Within DFT (r2SCAN), In4PN2Sb in Pm is found to have a formation energy of -0.01 eV per atom.

Within r²SCAN+SOC, Pb₄CdTeSe₄ in I4/m (remark: doubtful: it includes the strain energy of another functional's geometry) is found to have a formation energy of -0.53 eV per atom.

BaZnOPo in P63mc was studied in DFT-PBEsol (remark: doubtful: two programs disagree under PBEsol), where its mean electronic relative permittivity equals 7.692 and its long-wavelength refractive index (mean over directions) equals 2.773.

Within DFT-PBEsol, Sn₅S₄Se in I4/mmm is found to have an elastic constant C44 of 16.62 GPa, a Poisson's ratio (Hill average) of 0.283, a longitudinal speed of sound in a polycrystal of 4.287 km/s, a transverse speed of sound in a polycrystal of 2.360 km/s and an elastic Debye temperature of 270.9 K.